Calculated properties

When a neutral nitrogen-site vacancy (next to 3 Nb and 3 Ti) in hexagonal Nb3Ti2CN4 (space group No. 187) (40-atom supercell, elemental reference states) is calculated with SG4 (remark: doubtful: it includes the strain energy of another functional's geometry), the energy of formation is 3.47 eV.

When phosphorus on the zinc site in chalcopyrite zinc tin antimonide (1 out of 8) is calculated with DFT-HSE06, the calculated energy separation between the highest filled and lowest empty states is 0.000 eV.